First-principles data

HISS run on a Si dangling bond (backed by two Si and one O) near the interface of SiO2 on Si(001) under 1.5% biaxial compression, 0.8 Å into the Si from interface 2 (remark: one site in one model; shallow levels aren't counted) finished: stable charge with the Fermi level at the VBM of Si = 1 e, stable charge with the Fermi level at the CBM of Si = 0.00 e